Computed values

According to DFT-r2SCAN, a neutral Y-on-Ir antisite in Y2IrRh (P4/mmm) (32-atom cell) has a density of electronic states g(E) within roughly 0.4 eV on either side of the Fermi level of 0.448 states/eV per atom.

According to GAM, Rb2NiH4 (I4/mmm) has a static dielectric constant κ of 5.8.

According to DFT-HSE06, FeCoPd2AsP (I212121) has a volume per atom of 12.9 Å³/atom.

According to DFT (LDA), H6SeSBr2 (R3m) (remark: doubtful: it relaxed to a cell whose proportions differ from the given one's by over 8%) has an E_form of -0.38 eV atom⁻¹.

At the DFT-HSE06 level, a neutral N vacancy (V_N) in Sc3GaN (Pm-3m) (35-atom cell, μi = μi(pure element)) (remark: doubtful: it includes the strain energy of another functional's geometry) shows a formation energy E_f of 5.35 eV.

At the mBJ level, SbNO (Cc) shows a hole effective mass mh* harmonically averaged over directions of 3.594 m₀.

According to DFT-HSE06, a neutral Ga vacancy (V_Ga) in TiNb2Ga4 (I4/mmm) (28-atom cell, μi = μi(pure element)) (remark: doubtful: it includes the strain energy of another functional's geometry) has a formation energy E_f of 2.86 eV.

At the DFT-r2SCAN level, TiNi3Al6 (Amm2) (remark: doubtful: the cell and its end members may not have kept one structure) shows a mixing energy relative to Ti2Al3 and Ni2Al3 in the I4/mmm structure of 69.74 meV atom⁻¹.

According to DFT-HSE06, PdTl2Br4Cl2 (I4/mmm) has a calculated electronic band gap of 1.51 eV.

According to DFT-HSE06, Mg8Ga (I4/mmm) has a density of electronic states g(E) within roughly 0.2 eV on either side of the Fermi level of 0.325 states/eV per atom.

Measurements on undoped MoSe2 (P63/mmc) find a band gap of 1.1 eV (indirect). According to B1WC, a Pt atom occupying a Mo lattice site (Pt_Mo) in 2H-molybdenum diselenide (1/8 substitution) has a calculated largest energy gap near the Fermi level of 0.847 eV and a calculated occupied-unoccupied gap of 0.847 eV.

At the GAM level, neutral interstitial N (N_i) in Ti11Sb5 (C2) (32 atoms per supercell) shows a density of electronic states g(E) within roughly 0.4 eV on either side of the Fermi level of 0.941 states/eV per atom.